Computed values

Within rev-vdW-DF2, splitting of chemisorbed BBB into adsorbed B2 and a boron adatom on Al-terminated Al3Ti(110) (remark: the saddle has no imaginary mode on a rigid slab) is found to have a transition-state B–B bond length for the bond being broken of 2.32 Å, a net atomic Bader charges summed over the adsorbate in the transition state of -5.45 e and a zero-point vibrational energy correction to the forward reaction barrier of -0.04 eV.